Calculated properties

Ru(0001) with one hcp-bound O atom per four top-layer Ru atoms (2×2 periodicity), C atom (bonded to 3 H and C) of intact adsorbed Si(nPr)(OMe)3, adsorbed at a surface density of 0.57 × 10¹⁴ per cm² by r2SCAN on r2SCAN+rVV10 geometries → Bader charge of C (ground state) -0.02 e, Bader charge of C (with the core hole, counting its charge) -1.11 e, adsorbate's gain of Bader electrons with the core hole (which overstates the charge transfer) 0.20
gaseous GaMe2(iPr), name: isopropyldimethylgallium by binary-encounter-Bethe (BEB) theory on G0W0 levels//ωB97X-D3(BJ) (remark: not checked against measurements) → total electron-impact ionization cross section at 10 eV 0.188 Å², total electron-impact ionization cross section at 12 eV 0.766 Å², total electron-impact ionization cross section at 15 eV 2.70 Å², total electron-impact ionization cross section at 20 eV 7.17 Å², total electron-impact ionization cross section at 30 eV 13.3 Å², total electron-impact ionization cross section at 50 eV 18.1 Å²
an O vacancy near the interface of amorphous ZrO2 on amorphous SiO2, 2.0 Å into the amorphous ZrO2 from interface 2, at a site bonded to 3 Zr by HSE06 (remark: one site in one model; a metastable level; the glass itself may hold the carrier; not converged with the cell's size; a lower structure may be missing; this method missed its lab check) → transition level above valence band of amorphous ZrO2 (+2/+1) 5.01 eV, transition level below conduction band of amorphous ZrO2 (+2/+1) 0.06 eV, transition level above valence band of amorphous SiO2 (+2/+1) 5.50 eV, transition level below conduction band of amorphous SiO2 (+2/+1) 1.97 eV
amorphous ternary oxide containing indium and zinc in a mole ratio of 1 to 2, O atom (bonded to 1 In and 3 Zn; 3.41 Å from the defect) at an O vacancy holding one H (charge +1; as H on metal; the missing O was bonded to 2 In and 1 Zn; nearest metals Zn at 1.8 Å, In at 2.0 Å, In at 2.3 Å, In at 3.2 Å and Zn at 3.5 Å) by r²SCAN (remark: not checked against measurements; a learned potential made the glass; without the cell's charged background, about 0.2 eV higher per unit of positive charge; with the core hole its sign may differ) → initial-state O 1s binding-energy shift (relative to its element's mean in the defect-free film) 0.38 eV, initial-state O 1s binding-energy shift (relative to the same atom without the defect) -0.04 eV
gas-phase protolysis Ir(acac)(CO)2 + (CH3)2NNH2 → Ir(CH3N(CH3)NH)(CO)2 + Hacac, Hacac: acetylacetone (enol), acac: acetylacetonate by transition-state theory with Eckart tunneling on ωB97M-V//ωB97X-D3(BJ) (remark: this method missed its lab check on rates) → log10 of the reaction probability per collision (100 °C, high-pressure limit) -14.6, log10 of the reaction probability per collision (200 °C, high-pressure limit) -12.9, log10 of the reaction probability per collision (300 °C, high-pressure limit) -11.8, log10 of the reaction probability per collision (400 °C, high-pressure limit) -11.0
hydroxylated bixbyite In₂O₃(111) with 3.4 bridging OH/nm², reaction OH* + NH3 → NH2* + H2O (surface group's replacement), surface supercell of 1.78 nm² by r2SCAN+rVV10 → zero-point correction to the activation barrier (from the adsorbed state) -0.04 eV, zero-point correction to the transition-state energy (relative to the separated reactants) 0.08 eV, zero-point correction to the adsorption energy before reaction 0.12 eV, zero-point correction to the reaction energy (from the separated reactants to the separated products) -0.01 eV
Mg adatom on free-standing O-doped 1H-MoTe₂ monolayer (one upper-face Te replaced by O) by r2SCAN+rVV10 (remark: this method missed its lab check) → binding energy (at its deepest site, against the free atom, positive if bound) 1.32 eV, energy relative to the free atom (at the transition state for passing through) 1.36 eV, energy relative to bulk Mg (at its deepest site) 0.49 eV, energy relative to bulk Mg (at the transition state for passing through) 3.18 eV, energy relative to an adatom on the pristine sheet (at its deepest site) -0.98 eV, energy relative to an adatom on the pristine sheet (at the transition state for passing through) 1.71 eV
vacant Si site on the (103) surface of C11b-phase MoSi₂ with mixed Mo/Si termination, without surface reconstruction by RPBE (remark: the same calculation in r2SCAN missed its lab check on pure metals' adatoms; this ideal face wouldn't be stable in equilibrium; may not be converged with the cell's size) → activation energy of diffusion, formation plus migration (along [010], stoichiometric crystal at 300 °C) 2.16 eV, activation energy of diffusion, formation plus migration (across [010], stoichiometric crystal at 300 °C) 2.96 eV
surface reaction NH₃(ads) + Br(ads) → NH₂(ads) + HBr(ads) on W(110) by harmonic transition-state theory on rev-vdW-DF2 (remark: this method missed its lab check on barriers; a lower path, on which other bonds change too, may exist) → log10 of the forward rate constant in s⁻¹ (200 °C, per site at unit coverages) -5.5, log10 of the forward rate constant in s⁻¹ (300 °C, per site at unit coverages) -2.4, log10 of the forward rate constant in s⁻¹ (400 °C, per site at unit coverages) -0.2, log10 of the backward rate constant in s⁻¹ (300 °C, per site at unit coverages) 10.5
insertion reaction ReCl₅ + SiCl₂ → Re(SiCl₃)Cl₄ in the gas phase by ωB97X-D3(BJ) (remark: an atom bridges the metal and another atom in the product) → Hirshfeld charge on the Re in the product 0.31 e, Hirshfeld charge on the Si in the product 0.27 e
solid Ca(C5Me5)2(thf)2, molecular crystal, space group C2/c, Z = 4 in the primitive cell, hypothetical structure based on the Sr analogue by rev-vdW-DF2 → mean Ca-O bond length 2.471 Å, mean Ca-C bond length 2.731 Å, shortest intermolecular C-H contact 2.43 Å, shortest intermolecular H-H contact 2.12 Å, shortest intermolecular C-C contact 3.33 Å
tin on the gallium site near the interface of a-Al₂O₃ on a-InGa₃Zn₂O₈, within a-InGa₃Zn₂O₈, 0.7 Å beyond interface 1, first shell of 4 O by HSE06 (remark: one site in one model; one charge is only metastable; the glass itself may hold the carrier; this method missed its lab check) → transition level above valence band of amorphous InGa3Zn2O8 (+1/0) 3.34 eV, transition level below conduction band of amorphous InGa3Zn2O8 (+1/0) -0.48 eV, transition level above valence band of amorphous Al2O3 (+1/0) 3.08 eV, transition level below conduction band of amorphous Al2O3 (+1/0) 2.35 eV
polar Pca2₁ phase of ZrO₂ with 6.25 cat.% Nd and compensating vacancies on 1.56% of O sites, (111) film, equibiaxial strain 0%, one SQS realization (Zr₃₀Nd₂O₆₃), lowest unconstrained path found for polarization switching in 32 f.u. by r2SCAN+rVV10 (remark: not checked against measurements) → switching barrier 27.5 meV per formula unit
Cl-Ge(111) surface with each top Ge atom singly terminated, etch step F(g) → F (on the site's own Ge), with none of the surface's bonds parted (the first reaction of F• near the Ge-Ge back bond of (*Ge)3GeCl), in-plane cell area of 1.25 nm² by rev-vdW-DF2//r2SCAN+rVV10 (remark: not checked against measurements; a state is metallic, and so sensitive to the k-mesh) → reaction energy (from the separated reactants to the product) -2.98 eV
amorphous ternary oxide containing indium and gallium in a mole ratio of 1 to 5, O atom (bonded to 1 In and 2 Ga; 3.99 Å from the defect) (the lower in coupling of 2 such) at interstitial H (charge +1; as a hydroxyl; nearest metals Ga at 2.4 Å, Ga at 2.6 Å, Ga at 2.7 Å, In at 2.8 Å and In at 2.9 Å) by HSE06 on r2SCAN geometries (remark: such values missed their lab check; a learned potential made the glass) → quadrupole coupling C_Q of ¹⁷O 4.65 MHz
amorphous phase of In-Ga-Zn-O with 1:1:4 cation stoichiometry, O atom (bonded to 1 Ga and 2 Zn at 1.86 to 1.95 Å), pristine, quenched model 5 by LAK on r2SCAN geometries (remark: such values missed their lab check; a learned potential made the glass) → quadrupole coupling C_Q of ¹⁷O 5.33 MHz